First-principles data

Task: estimate the HSE06 result for O_i in a-In-Ga-Zn-O (In:Ga:Zn = 5:1:6) (remark: a learned potential made the glass; not checked against measurements; it may sooner change its charge at some sites; a lower hop is often missed).
Answer: standard deviation over sites of the lowest single-hop barrier (charge -2, the spare oxide ion moves on) 0.34 eV